Computed values

| formula | symmetry | system | method | remark | result |
|---|---|---|---|---|---|
| InSb₂Te₄ | R-3m | 2D form, 1L | r²SCAN+D3(BJ) | doubtful | density of states within about 0.2 eV of the Fermi energy 0.492 states/eV per atom |
| ThCd₂ | P6/mmm | - | r²SCAN | doubtful | density of states within about 0.2 eV of the Fermi energy 0.812 states/eV per atom; mean Fermi speed 4.409 10⁵ m/s |
| TiGa₂ | I4₁/amd | (001)-oriented surface, 18.1 Å thick | GGA-PBEsol | - | density of states within about 0.2 eV of the Fermi energy 0.401 states/eV per atom |
| Rh₅Ge₃ | Pbam | (100)-oriented surface, 10.8 Å thick | r²SCAN+D3(BJ)-ATM | - | density of states within about 0.2 eV of the Fermi energy 0.633 states/eV per atom |
| Fe₃Co₂Ni₃ | P4mm | - | r²SCAN | - | density of states within about 0.2 eV of the Fermi energy 0.658 states/eV per atom; spin polarisation of the electronic states near the Fermi level -57.33 %; elastic stiffness c11 388.2 GPa; elastic stiffness c12 71.28 GPa; elastic stiffness c13 146.2 GPa; elastic stiffness c33 302.1 GPa |
| RuIr₂Co | Cm | - | GGA-PBEsol | - | density of states within about 0.2 eV of the Fermi energy 1.223 states/eV per atom; mean Fermi speed 3.354 10⁵ m/s; spin polarisation of the electronic states near the Fermi level 13.25 %; largest on-site spin moment 1.143 μ_B |
| LaPb | I4₁/amd | (001)-oriented surface, 5.5 Å thick | HSE | - | density of states within about 0.2 eV of the Fermi energy 0.836 states/eV per atom |
| SrAgAl₂Si | Imm2 | (010)-oriented surface, 6.6 Å thick | v2-sregTM | - | density of states within about 0.2 eV of the Fermi energy 0.431 states/eV per atom |